DFT results

DFT-r2SCAN predicts that Ta2W2Mo (I4mm, #107) (+2% axial strain in the [100] direction) has a V/N of 16.7 Å³/atom.